Formula; Space group; System; Method; Remark; Result
calcium nickel nitride; P4₂/mmc; -; LDA; -; electronic density of states near the Fermi level (within about 0.2 eV) 0.437 states/eV per atom
Zr2Si3C5; Imm2; -; MVS; -; electronic density of states near the Fermi level (within about 0.2 eV) 0.099 states/eV per atom
intermetallic WPd₂Ag; P4/mmm; biaxially strained by +1.5% in the (001) plane, cell otherwise fixed; TPSS; -; "electronic density of states near the Fermi level (within about 0.2 eV) 0.473 states/eV per atom; average Fermi velocity 5.490 10⁵ m/s"
Zr₃S₃Se₂Te; Cm; biaxial ε∥ = -0.75%, (001) plane; rVV10; -; "electronic density of states near the Fermi level (within about 0.2 eV) 0.150 states/eV per atom; total energy per atom referenced to zero strain 1.145 meV per atom; average in-plane stress (σxx + σyy)/2 (tensile > 0) -0.848 GPa"
WTaS₃Te; P3m1; uniaxial strain ∥ [1-100]: +2%; r²SCAN; -; electronic density of states near the Fermi level (within about 0.2 eV) 0.428 states/eV per atom
Sc₃As₂S; Immm; -; LDA (VWN); doubtful: the average over energy may be far from the value at the Fermi level itself, and can even change the other way; electronic density of states near the Fermi level (within about 0.2 eV) 0.314 states/eV per atom
intermetallic Co₂LiSn; Fm-3m; -; r²SCAN+rVV10; -; "electronic density of states near the Fermi level (within about 0.2 eV) 0.477 states/eV per atom; average Fermi velocity 4.700 10⁵ m/s"
intermetallic YMoSn; P4/nmm; -; LDA; -; electronic density of states near the Fermi level (within about 0.2 eV) 0.987 states/eV per atom
Sc₃Se₂S₂; C2/m; biaxial ε∥ = +2%, (001) plane; r²SCAN; -; "electronic density of states near the Fermi level (within about 0.2 eV) 0.311 states/eV per atom; total energy per atom referenced to zero strain 7.946 meV per atom; average in-plane stress (σxx + σyy)/2 (tensile > 0) 2.861 GPa"
Sc₂HfTe₄ (scandium hafnium telluride); Cmmm; biaxial ε∥ = +2%, (001) plane; WC; -; electronic density of states near the Fermi level (within about 0.2 eV) 0.642 states/eV per atom
MgHfAu₂Si₂ (magnesium hafnium gold silicide); P-6m2; -; r²SCAN; -; electronic density of states near the Fermi level (within about 0.2 eV) 0.213 states/eV per atom
Ba₂ZrNbO₆ (barium zirconium niobium oxide); Fm-3m; -; PBEsol; -; "electronic density of states near the Fermi level (within about 0.2 eV) 0.208 states/eV per atom; VRH shear modulus G 93.15 GPa; E_Hill 237.2 GPa; C11 337.3 GPa; C12 93.09 GPa; C44 77.63 GPa"